Calculated properties

Within r2SCAN+rVV10, monoclinic K$_3$Tl$_2$PaSe$_6$ (C2/m) is found to have a reflectance (450 nm) of 24 %, a reflectance (550 nm) of 23 %, a reflectance (633 nm) of 24 % and a reflectance (650 nm) of 24 %.

Within DFT-r2SCAN, monoclinic Cu$_2$Au$_3$Zn$_2$ (C2/m) is found to have a reflectance (450 nm) of 60 %, a reflectance (550 nm) of 73 %, a reflectance (633 nm) of 81 % and a reflectance (650 nm) of 81 %.

Within DFT-r2SCAN, orthorhombic CaYPdZn (Amm2) is found to have a reflectance (450 nm) of 57 %, a reflectance (550 nm) of 60 %, a reflectance (633 nm) of 68 % and a reflectance (650 nm) of 69 %.

rhombohedral Hf$_2$Ni$_3$Zn$_2$ (R$\bar{3}$m) was studied in DFT-r2SCAN, where its reflectance (450 nm) equals 45 %, its reflectance (550 nm) equals 47 %, its reflectance (633 nm) equals 54 % and its reflectance (650 nm) equals 53 %.

Within DFT-r2SCAN, orthorhombic Hf$_2$Rh$_5$Au (Pbam) is found to have a reflectance (450 nm) of 57 %, a reflectance (550 nm) of 47 %, a reflectance (633 nm) of 44 % and a reflectance (650 nm) of 46 %.

Y2RhIn8 (P4/mmm) was studied in DFT-r2SCAN, where its reflectance (450 nm) equals 63 %, its reflectance (550 nm) equals 66 %, its reflectance (633 nm) equals 64 % and its reflectance (650 nm) equals 64 %.

Within DFT-r2SCAN, orthorhombic CaMg$_2$Au (Cmcm) is found to have a reflectance (450 nm) of 70 %, a reflectance (550 nm) of 64 %, a reflectance (633 nm) of 67 % and a reflectance (650 nm) of 68 %.

Within DFT-r2SCAN, Y3ScSe4 (Cmmm) is found to have a reflectance (450 nm) of 15 %, a reflectance (550 nm) of 52 %, a reflectance (633 nm) of 73 % and a reflectance (650 nm) of 76 %.

Within DFT-r2SCAN, orthorhombic Ca$_2$CuGeSi$_2$ (Fmmm) is found to have a reflectance (450 nm) of 47 %, a reflectance (550 nm) of 43 %, a reflectance (633 nm) of 41 % and a reflectance (650 nm) of 40 %.

Within DFT-r2SCAN, Ni5CuGe2 (Pbam) is found to have a reflectance (450 nm) of 54 %, a reflectance (550 nm) of 61 %, a reflectance (633 nm) of 67 % and a reflectance (650 nm) of 68 %.

Within DFT-r2SCAN, fcc Ho is found to have a reflectance (450 nm) of 53 %, a reflectance (550 nm) of 54 %, a reflectance (633 nm) of 56 % and a reflectance (650 nm) of 56 %.

monoclinic Sc$_4$SbSe$_2$S (P2/m) was studied in DFT-r2SCAN, where its reflectance (450 nm) equals 28 %, its reflectance (550 nm) equals 29 %, its reflectance (633 nm) equals 33 % and its reflectance (650 nm) equals 34 %.

Within DFT-r2SCAN, orthorhombic SrNiZn$_3$ (Cmcm) is found to have a reflectance (450 nm) of 54 %, a reflectance (550 nm) of 56 %, a reflectance (633 nm) of 59 % and a reflectance (650 nm) of 60 %.

Within DFT-r2SCAN, Y3Pd2Au (P4/mmm) is found to have a reflectance (450 nm) of 30 %, a reflectance (550 nm) of 44 %, a reflectance (633 nm) of 60 % and a reflectance (650 nm) of 62 %.

Within DFT-r2SCAN, orthorhombic Mg$_5$Ag$_6$Ga (Immm) is found to have a reflectance (450 nm) of 77 %, a reflectance (550 nm) of 71 %, a reflectance (633 nm) of 67 % and a reflectance (650 nm) of 66 %.

Within DFT-r2SCAN, tetragonal ScZr$_5$Ru$_4$ (P4/mmm) is found to have a reflectance (450 nm) of 48 %, a reflectance (550 nm) of 53 %, a reflectance (633 nm) of 54 % and a reflectance (650 nm) of 54 %.